First-principles data

Ta2NbMo6 intermetallic (C2/m) by HSE06 -> volume 16.1 Å³/atom
CaV2In4 (I4/mmm) by PET-OMat-S (machine-learned potential) (remark: not the ground state) -> elastic constant C11 76.32 GPa, elastic constant C12 85.19 GPa, elastic constant C13 41.22 GPa, elastic constant C33 121.3 GPa, elastic constant C44 39.61 GPa
TaW6Ti intermetallic (P4/mmm) by vdW-DF3-opt1 -> volume 15.9 Å³/atom
SrAu2SnSe4 (I222), at 2 GPa by r2SCAN -> lattice constant a 6.785 Å, lattice constant b 7.773 Å, lattice constant c 8.161 Å, density 7.069 g/cm³, mean distance to the nearest neighbour 2.544 Å, shortest distance from Sr to its first shell of neighbours 3.163 Å
2H-S2Ta, (0001) in-plane biaxial strain of +1%, no out-of-plane cell relaxation by optB88-vdW -> density of states within about 0.2 eV of the Fermi level 0.846 states/eV per atom, energy relative to the unstrained cell 3.469 meV/atom, mean in-plane stress, positive in tension 2.610 GPa
hafnium zirconium molybdenum oxide HfZrMo4O16 (C2), (001) in-plane biaxial strain of +1% by HSE06 -> calculated smallest direct gap 4.416 eV, median energy of the optical transitions 8.282 eV
As2C2F12N2Te4 (P2_1/c) by HISS -> calculated smallest direct gap 2.146 eV
Hf4MnCu intermetallic (P4/mmm), uniaxial strain ∥ [100]: -0.5% by PBEsol+DMFT -> calculated band gap 0.00 eV
hexagonal diamond Si (P6_3/mmc), sheared by +1.5% between the [0001] and [1-100] axes by PBEsol -> energy relative to the unstrained cell 0.663 meV/atom, shear stress 0.705 GPa
Ti2N2S (Cmc21), +1% uniaxial strain along [001] by SevenNet-l3i5 (machine-learned potential) -> volume 18.4 Å³/atom
Au3Ag intermetallic (Pmm2) by HISS (remark: doubtful) -> density of states within about 0.2 eV of the Fermi level 0.201 states/eV per atom
PbFCl-type FLaS, (001) in-plane biaxial strain of +0.5% by PBEsol -> strain normal to the (001) plane -0.526 %
BaMnOsO6 (P312), -1.5% biaxial strain in the (0001) plane by HSEsol -> largest spin moment on one atom 2.951 μB
HfAu4Cd intermetallic (C2/m) by LDA -> calculated band gap 0.00 eV
GaN2Sb (P3m1), under 3 GPa pressure by r2SCAN -> density 5.943 g/cm³, mean distance to the nearest neighbour 2.009 Å, mean distance from the Sb site to its 4 nearest neighbours 2.410 Å
Fe4O13Sb5 (P-1), lattice parameters set to Fe4As5O13 values by PBEsol -> density of states within about 0.4 eV of the Fermi level 0.368 states/eV per atom, spin polarisation near the Fermi level -52.98 %, largest spin moment on one atom 3.770 μB
Cd2Se3TeZn2 (C2), (001) in-plane biaxial strain of +1% by PBEsol -> volume 26.7 Å³/atom
MgYNi4 intermetallic (F-43m), uniaxial strain ∥ [110]: -2% by PBEsol -> volume 13.6 Å³/atom
In4PSb3 (R3m) by LDA (remark: doubtful: it includes the strain energy of another functional's geometry) -> energy of formation -0.07 eV/atom
neptunium iridium silicide NpIr2Si2 (P4/nmm), uniaxial strain ∥ [001]: +1.5% by PBEsol (remark: not the ground state) -> mean transverse strain -0.516 %
C13H9BrN2O2Se (P21/c) by HSE06+D3 -> calculated smallest direct gap 2.516 eV
W2Co3Al3 intermetallic (P4mm) by PBEsol+DMFT -> largest lasting moment of a d shell in the paramagnet 0.293 μB, largest instantaneous moment of a d shell 1.479 μB, mass enhancement of the quasiparticles 1.358
AgCu4Ga2LiS8 (Amm2), under 15 GPa pressure by PBEsol+DMFT -> largest lasting moment of a d shell in the paramagnet 0.034 μB, largest instantaneous moment of a d shell 0.485 μB, mass enhancement of the quasiparticles 1.019
CsLi2O4RbSi (P-1) by MACE-MPA-0+D3(BJ) (machine-learned potential) -> volume 15.0 Å³/atom